Simulation summary

Within DFT (PBEsol), Sc3PtZn3Si2 (P-62m) is found to have a heat of formation of -0.79 eV/atom. A free-standing 2D crystal of Mo2S3Te (P2/m) (2L) was studied in r2SCAN+D3(BJ), where its cleaving energy equals 0.48 J m-2. NbVCo2 (P4/mmm) was studied in N12, where its magnetization M equals 0.07 Bohr magnetons per atom. Within DFT (r2SCAN), Ag substituting for Au in HfAuN (R-3m) (1 in 8) is found to have a ΔE_sub of 0.68 eV. Within BEEF-vdW, TaNb2Ge6 (C222) (remark: doubtful: it includes the strain energy of another functional's geometry) is found to have a heat of formation of -0.25 eV/atom. The neutral phosphorus self-interstitial in Zr2Cu2P3 (P-1) (28-atom cell, chemical potentials of the pure elements) was studied in DFT (LDA) (remark: doubtful: it includes the strain energy of another functional's geometry), where its energy of formation equals 1.86 eV. Within hybrid DFT (HSE06), a germanium dopant on an aluminum site in C11b Cr2Al (1/9 substitution) is found to have a ΔE_sub of 0.19 eV. Within SevenNet-0 (machine-learned potential), Rb2CaZn2Se2S2 (Cm) is found to have a K_0 of 24 GPa. Within DFT (LDA), a gallium dopant on a zinc site (site 1 of 2) in MgZn4 (C2/m) (1/24 substitution) (remark: doubtful) is found to have a density of electronic states g(E) within roughly 0.4 eV on either side of the Fermi level of 0.296 states/eV per atom. A bismuth dopant on a tellurium site (next to 3 Ti) in TiPtTe4 (P-3m1) (1/16 substitution) was studied in rVV10 (remark: doubtful), where its density of electronic states g(E) within roughly 0.4 eV on either side of the Fermi level equals 0.484 states/eV per atom. Within DFT (r2SCAN), RbLiBr2 (P4/nmm) is found to have a calculated direct gap E_g,dir of 5.040 eV. a (110)-oriented In2AsSb surface (I-42d) (film 6.7 angstroms in thickness) was studied in DFT (r2SCAN), where its E_surf equals 0.53 J m-2. Within DFT (r2SCAN), the neutral calcium vacancy (next to 12 Al, 1 Ca and 3 La) in Ca3LaAl8 (R3m) (48-atom cell, chemical potentials of the pure elements) is found to have an energy of formation of 1.88 eV. Within HISS, a (11-20)-oriented MgHg2ZnS4 surface (R3m) (film 4.0 angstroms in thickness) is found to have a conduction band minimum below the vacuum level of 3.16 eV. Within HISS+SOC, HfZrCS (R3m) is found to have a density of electronic states g(E) within roughly 0.4 eV on either side of the Fermi level of 0.122 states/eV per atom. Within hybrid DFT (HSE06), a phosphorus dopant on a nitrogen site in Ti2ZnN MAX phase (1/8 substitution) is found to have a density of electronic states g(E) within roughly 0.4 eV on either side of the Fermi level of 0.370 states/eV per atom. The (11-20) surface of Y2CN2O2 (P-3m1) (9.2 Å film) was studied in r2SCAN+rVV10, where its E_surf equals 1.27 J m-2. a (100)-oriented InGa2P3 surface (C2/m) (film 17.9 angstroms in thickness) was studied in DFT (LDA), where its conduction band minimum below the vacuum level equals 4.32 eV. Within r2SCAN+D3(BJ)+SOC, a (001)-oriented Rb2HgGeSe4 surface (I-42m) (film 10.4 angstroms in thickness) (remark: doubtful: it includes the strain energy of another functional's geometry) is found to have an E_surf of 0.74 J m-2. Within r2SCAN+D3(BJ), the neutral tellurium vacancy (site 3 of 4) in Hf3Zr2S6Te4 (P1) (30-atom cell, chemical potentials of the pure elements) is found to have an energy of formation of 3.00 eV. Within HSEsol, the neutral palladium vacancy (next to 6 Ag, 2 Mg and 4 Pd) in MgPd6Ag5 (C2/m) (periodic cell with 36 atoms) is found to have a density of electronic states g(E) within roughly 0.4 eV on either side of the Fermi level of 0.267 states/eV per atom. Nb2Mo6CN7 (P3m1) was studied in DFT (PBEsol), where its second-order elastic constant C33 equals 813.8 GPa, its second-order elastic constant C44 equals 262.3 GPa and its ν (Hill average) equals 0.226. Within DFT (r2SCAN), a thin (11-20)-oriented layer of BaAuSn (approximately 12 Å thick) is found to have a WF of 3.52 eV. Within hybrid DFT (HSE06), a (110)-oriented Sc5Pd4Zn surface (P4/mmm) (film 6.9 angstroms in thickness) is found to have a density of electronic states g(E) within roughly 0.2 eV on either side of the Fermi level of 0.609 states/eV per atom. Within DFT (LDA), the (10-10) surface of ReO3 (P6/mmm) (9.3 Å film) is found to have a density of electronic states g(E) within roughly 0.2 eV on either side of the Fermi level of 0.390 states/eV per atom. A free-standing 2D crystal of Bi2SSe2 (R3m) (2L) was studied in r2SCAN+D3(BJ), where its cleaving energy equals 0.33 J m-2. A copper dopant on a gold site (next to 4 Au and 8 Pd) in TiPd4Au3 (C2/m) (1/12 substitution) was studied in DFT (r2SCAN), where its cell parameter a equals 5.692 Å, its unit-cell edge length b equals 5.694 Å, its c lattice constant equals 8.247 Å, its average bond length at the dopant site (12 nearest neighbors) equals 2.817 Å and its volumetric strain based on volume per atom equals -1.008 %. Within DFT (PBEsol), the neutral mercury vacancy (site 4 of 4) in Hg7ZnTe8 (Amm2) (32-atom cell, chemical potentials of the pure elements) is found to have an energy of formation of 1.37 eV. Within SevenNet-l3i5 (machine-learned potential), ZrPtNi3Pd (R3m) is found to have a K_0 of 168 GPa. a (010)-oriented SnGe2SeTe2 surface (Cm) (film 6.3 angstroms in thickness) was studied in HSE03, where its conduction band minimum below the vacuum level equals 4.23 eV. a (11-20)-oriented KVSe2 surface (P63/mmc) (film 6.9 angstroms in thickness) was studied in WC (remark: doubtful: the cells may differ in a second way, such as a distortion that only some of them made, so their differences needn't come from the stated change), where its conduction band minimum below the vacuum level equals 2.58 eV. Within DFT (PBEsol), LaCoPbGeSi (Imm2) is found to have a K_0 of 92 GPa.